DFT results

crystal & case & theory & remark & result \\
\hline
H interstitial in amorphous Ga-Zn-O (Ga:Zn = 2:1) & simulation cell of 168 atoms, sample ID 3, Fermi level at the conduction band bottom, energies vs. ½H$_2$ & HISS & a learned potential made the glass; not checked against measurements & lowest defect formation energy over all sites, charge state +1 -0.18 eV; defect formation energy at the lowest-energy site (q = -1, only the hydride counted for q = -1) -0.21 eV \\
V_O defect in amorphous In-Ga-Zn oxide, In/Ga/Zn = 4/1/1 & simulation cell of 174 atoms, sample ID 6, Fermi level at the conduction band bottom, energies vs. ½O$_2$ & hybrid DFT (HSE06) & a learned potential made the glass; not checked against measurements & lowest defect formation energy over all sites, charge state +2 1.41 eV \\
H interstitial in amorphous In-W-O (In:W = 5:1) & simulation cell of 165 atoms, sample ID 2, Fermi level at the conduction band bottom, energies vs. ½H$_2$ & HSE06 (relaxed in HSE06) & a learned potential made the glass; not checked against measurements; includes a lasting rearrangement of the glass & defect formation energy at the lowest-energy site (q = -1, OH beside two trapped electrons) -0.41 eV \\
vacant O site in amorphous In$_2$O$_3$ & simulation cell of 180 atoms, sample ID 4, Fermi level at the conduction band bottom, energies vs. ½O$_2$ & hybrid DFT (HSE06) & a learned potential made the glass; not checked against measurements & lowest defect formation energy over all sites, charge state +2 0.87 eV \\
hydrogen interstitial defect in amorphous In-Ga-Zn oxide of metal composition In:Ga:Zn = 3:2:1 & simulation cell of 174 atoms, sample ID 4, Fermi level at the conduction band bottom, energies vs. ½H$_2$ & DD-PBE0 & a learned potential made the glass; not checked against measurements & defect formation energy at the lowest-energy site (q = -1, OH beside two trapped electrons) -0.14 eV \\
H interstitial in amorphous Sn-Zn-O (Sn:Zn = 1:1) & simulation cell of 155 atoms, sample ID 1, Fermi level at the conduction band bottom, energies vs. ½H$_2$ & DFT (r2SCAN) & a learned potential made the glass; not checked against measurements & lowest defect formation energy over all sites, charge state +1 -1.48 eV; defect formation energy at the lowest-energy site (q = -1, only the hydride counted for q = -1) 0.99 eV \\
interstitial H in amorphous Sn-Zn oxide (Sn:Zn = 1:2) & mean over samples, Fermi level at the conduction band minimum, against ½H2 & DFT (r2SCAN) & a learned potential made the glass; not checked against measurements & lowest defect formation energy over all sites, charge state +1 -1.23 eV; defect formation energy at the lowest-energy site (q = -1, only the hydride counted for q = -1) 0.62 eV \\
H interstitial in amorphous In-W-O (In:W = 14:1) & simulation cell of 156 atoms, sample ID 6, Fermi level at the conduction band bottom, energies vs. ½H$_2$ & HISS & a learned potential made the glass; not checked against measurements & lowest defect formation energy over all sites, charge state +1 -1.30 eV; defect formation energy at the lowest-energy site (q = -1, only the hydride counted for q = -1) 0.53 eV; defect formation energy at the lowest-energy site (q = -1, OH beside two trapped electrons) 0.13 eV \\
interstitial H in amorphous In-Mg oxide (In:Mg = 5:1) & 145-atom sample no. 5, Fermi level at the conduction band minimum, against ½H2 & DFT (r2SCAN) & a learned potential made the glass; not checked against measurements & lowest defect formation energy over all sites, charge state +1 -1.36 eV; defect formation energy at the lowest-energy site (q = -1, only the hydride counted for q = -1) 1.24 eV \\
H interstitial in amorphous In-Sn-O (In:Sn = 5:1) & simulation cell of 155 atoms, sample ID 5, Fermi level at the conduction band bottom, energies vs. ½H$_2$ & DFT (r2SCAN) & a learned potential made the glass; not checked against measurements & lowest defect formation energy over all sites, charge state +1 -1.77 eV; defect formation energy at the lowest-energy site (q = -1, only the hydride counted for q = -1) 1.75 eV; defect formation energy at the lowest-energy site (q = -1, OH beside two trapped electrons) 1.02 eV \\
H_i in a-InGaSnZnO (In:Ga:Sn:Zn = 2:1:1:2) & simulation cell of 145 atoms, sample ID 6, Fermi level at the conduction band bottom, energies vs. ½H$_2$ & HISS & a learned potential made the glass; not checked against measurements & lowest defect formation energy over all sites, charge state +1 -1.19 eV; defect formation energy at the lowest-energy site (q = -1, only the hydride counted for q = -1) 0.39 eV \\
hydrogen interstitial defect in amorphous In-Ga-Sn oxide of metal composition In:Ga:Sn = 4:1:1 & simulation cell of 155 atoms, sample ID 2, Fermi level at the conduction band bottom, energies vs. ½H$_2$ & HSE06 (relaxed in HSE06) & a learned potential made the glass; not checked against measurements & lowest defect formation energy over all sites, charge state +1 -1.43 eV; defect formation energy at the lowest-energy site (q = -1, only the hydride counted for q = -1) 0.72 eV \\
V_O defect in amorphous In-Ga-Zn oxide, In/Ga/Zn = 2/1/1 & simulation cell of 171 atoms, sample ID 2, Fermi level at the conduction band bottom, energies vs. ½O$_2$ & HISS & a learned potential made the glass; not checked against measurements & lowest defect formation energy over all sites, charge state +2 2.55 eV \\
H_i in a-InGaZnO$_4$ (quench rate 270 K/ps) & simulation cell of 168 atoms, sample ID 2, Fermi level at the conduction band bottom, energies vs. ½H$_2$ & HISS & a learned potential made the glass; not checked against measurements & lowest defect formation energy over all sites, charge state +1 -0.70 eV \\
H interstitial in amorphous In-Zn-O (In:Zn = 2:1) & simulation cell of 168 atoms, sample ID 6, Fermi level at the conduction band bottom, energies vs. ½H$_2$ & DFT (r2SCAN) & a learned potential made the glass; not checked against measurements; corrected for the glass's own relaxation & lowest defect formation energy over all sites, charge state +1 -1.53 eV \\
V_O defect in amorphous In-Ga-Zn oxide, In/Ga/Zn = 1/1/4 & simulation cell of 156 atoms, sample ID 4, Fermi level at the conduction band bottom, energies vs. ½O$_2$ & DD-PBE0 & a learned potential made the glass; not checked against measurements & lowest defect formation energy over all sites, charge state +2 3.28 eV \\